Computed values

compound & space group & method & remark & ΔE_f [eV/atom] \\
\hline
tetragonal NbVRu & I4mm, No. 107 & r2SCAN+SOC & - & -0.3 \\
monoclinic Sn₃PbGe₈ & Cm, No. 8 & MACE-MPA-0 (machine-learned potential) & - & 0.1 \\
Cd3Zn3S4Te2 & P3m1 & OFR2 & - & -0.7 \\
tetragonal ZnAl₂Se₄ & P4̄2m, No. 111 & DFT (LDA) & doubtful: it includes the strain energy of another functional's geometry & -0.8 \\